First-principles data

- CaPt2Ga5 (Immm): DFT (r2SCAN) cell volume per atom 18.2 Å^3/atom
- LiSr6Tl (I4/mmm): DFT (r2SCAN) cell volume per atom 45.5 Å^3/atom
- Y2PdGe3 (P6/mmm): DFT (r2SCAN) cell volume per atom 20.6 Å^3/atom
- Y3ScCu4 (P4/mmm): DFT (r2SCAN) cell volume per atom 19.8 Å^3/atom
- ZrTi2Pd4As4 (Pm): DFT (r2SCAN) cell volume per atom 17.2 Å^3/atom
- RbBeScSe3 (P2_1/m): r2SCAN+rVV10 cell volume per atom 25.7 Å^3/atom
- Tl2AgCuS2 (Ibam): r2SCAN+rVV10 cell volume per atom 21.8 Å^3/atom
- Co2Sc2O7 (I4_1/a): r2SCAN+U cell volume per atom 9.7 Å^3/atom